Calculations on a substitutional Pb impurity at the Bi site in Bi2O6U (space group P-3m1) (1/8 substitution) with PBEsol yield a net spin magnetization integrated over the cell of 0.999 μB and a highest spin moment of any atom of 0.150 μB.
Calculations on a neutral Mg-on-Si antisite in Ag2MgS4Si (space group I-42m) (cell size N_atoms = 32) with LDA (remark: doubtful: the moment doesn't fit the electron count, so bands are partly filled on this k-mesh) yield a net spin magnetization integrated over the cell of 0.756 μB and a highest spin moment of any atom of 0.072 μB.
Calculations on a substitutional W impurity at the Hf site in hafnium pentatelluride (space group Cmcm) (1/6 substitution) with r2SCAN (remark: doubtful: the moment doesn't fit the electron count, so bands are partly filled on this k-mesh) yield a net spin magnetization integrated over the cell of 1.25 μB and a highest spin moment of any atom of 0.835 μB.
With PBEsol, we obtain for a substitutional Ni impurity at the Fe site in FeLiO8W2 (space group C2/c) (1/4 substitution) (remark: not the ground state; doubtful: two programs disagree under PBEsol) a net spin magnetization integrated over the cell of 16 μB.
With r2SCAN+rVV10, we obtain for a substitutional Mn impurity at the Lu site in fergusonite lutetium niobate (1/4 substitution) a net spin magnetization integrated over the cell of 4 μB and a highest spin moment of any atom of 3.476 μB.
With PBEsol, we obtain for the neutral Sb vacancy in Ca2MnO6Sb (space group C2/m) (cell size N_atoms = 40) (remark: not the ground state) a net spin magnetization integrated over the cell of 11 μB and a highest spin moment of any atom of 2.382 μB.
With HSE06, we obtain for Ag substituting for Sn (site 1 of 2) in BaSrSn2Se4 (space group P2/m) (1 in 8) (remark: doubtful) a net spin magnetization integrated over the cell of 0.000 μB and a highest spin moment of any atom of 0.000 μB.
With LDA, we obtain for a neutral Sr interstitial in Br6Cs2MnSr (space group P-3m1) (cell size N_atoms = 30) a net spin magnetization integrated over the cell of 13.07 μB and a highest spin moment of any atom of 4.039 μB.
With rSCAN, we obtain for Be substituting for Si in B20 CoSi (space group P213) (25% Be) a net spin magnetization integrated over the cell of 2.059 μB and a highest spin moment of any atom of 0.629 μB.
With r2SCAN, we obtain for the neutral Li vacancy in LiN4NbSc2 (space group Fmm2) (cell size N_atoms = 32) (remark: doubtful: the moment doesn't fit the electron count, so bands are partly filled on this k-mesh) a net spin magnetization integrated over the cell of 0.625 μB and a highest spin moment of any atom of 0.236 μB.
With PBEsol, we obtain for the neutral In vacancy (site 2 of 2) in GaIn3N6Sc2 (space group C2/m) (cell size N_atoms = 36) (remark: doubtful) a net spin magnetization integrated over the cell of 0.418 μB and a highest spin moment of any atom of 0.053 μB.
Calculations on a substitutional Ag impurity at the Mg site in MgSe2TeZn2 (space group Imm2) (1/5 substitution) with r2SCAN+rVV10 yield a net spin magnetization integrated over the cell of 0.997 μB and a highest spin moment of any atom of 0.200 μB.
Calculations on the neutral F vacancy (site 4 of 4) in F4H5InNO (space group P-1) (cell size N_atoms = 24) with r2SCAN yield a net spin magnetization integrated over the cell of 1 μB and a highest spin moment of any atom of 0.381 μB.
With r2SCAN+D3(BJ)-ATM, we obtain for a substitutional Ru impurity at the In site (site 1 of 7) in As3In7P4 (space group R3m) (1/21 substitution) (remark: doubtful) a net spin magnetization integrated over the cell of 0.416 μB and a highest spin moment of any atom of 0.222 μB.
With LDA, we obtain for the neutral K vacancy in HK3Te (space group Pm-3m) (cell size N_atoms = 40) (remark: doubtful) a net spin magnetization integrated over the cell of 0.005 μB and a highest spin moment of any atom of 0.001 μB.
Calculations on a neutral Cu-on-As antisite in Mg2CuAs2O8 (space group P-1) (26-atom cell) with mTASK yield a net spin magnetization integrated over the cell of 4 μB and a highest spin moment of any atom of 1.016 μB.